Calculated properties

When N on O's site near the interface of amorphous Al2O3 on amorphous InGaZnO4 (6.6 Å into the amorphous InGaZnO4 from interface 2, at a site bonded to 2 Ga + 1 In + 1 Zn) is calculated with HSE (remark: one site in one model; a metastable level; the glass itself may hold the carrier; includes a wider rearrangement of the stack; not converged with the cell's size; an unsure charge correction; this method missed its lab check; includes rebonding), the vertical level above valence band of amorphous InGaZnO4 (charge +4 to +5) is 0.51 eV, the relaxation energy after the vertical transition (charge +4 to +5) is 1.84 eV and the mass-weighted displacement ΔQ between the charge states (+5/+4) is 13.6 amu^½ Å.